Computed values

Calculations on a threefold-coordinated Si atom with one dangling bond and three N neighbours, near the interface between Si3N4 and the polar faces of GaN (1.0 Å into the amorphous Si3N4 from interface 2, the N face, (000-1), of GaN against Si3N4, total charge 0, reaction: Si• + H2 → Si-H + H) with HSE06 (remark: one path at one site in one model; the products have a lower arrangement; not checked against measurements) yield an EFS − E(DB⁰) − E(H2, gas) of 0.64 eV. With RPBE, we obtain for an O₂Ge≡Ge• centre near the GeO2/Ge(001) interface, model 2 (1.1 Å into the amorphous GeO2 from interface 1, total charge 0, reaction: Ge• + H2 → Ge-H + H) (remark: one path at one site in one model; the products have a lower arrangement; not checked against measurements) an EFS − E(DB⁰) − E(H2, gas) of 1.89 eV.